DFT results

ωB97X-D3(BJ) run on gaseous RuBr, name: ruthenium monobromide finished: distance between Ru and Br = 2.397 Å
ωB97X-D3(BJ) run on gaseous RuBr3⁻, quintet, anion of: ruthenium tribromide finished: distance between the central Ru atom and a coordinating Br atom = 2.467 Å, Br-Ru-Br bond angle = 120 °
ωB97X-D3(BJ) run on gaseous RuBr(CO)2⁻, singlet, anion of: bromodicarbonylruthenium finished: distance between Ru and Br = 2.476 Å, distance between the central Ru atom and a coordinating C atom = 1.784 Å, smallest Br–Ru–C bond angle = 138 °, widest Br–Ru–C angle = 139 °, C-Ru-C bond angle = 83 °